Simulation summary

Crystal & Space group & Case & Method & E$_f$ [eV] \\
\hline
Ba4As3 & I-43d & neutral As vacancy, 28-atom cell, As-rich & DFT (PBEsol) & 0.4 \\
trigonal Sn$_3$Ge$_4$Si$_5$ & P3m1 & neutral germanium antisite on the tin site (Ge$_\text{Sn}$) (site 3 of 3), 36-atom cell, from the pure elements & LAK & -0.4 \\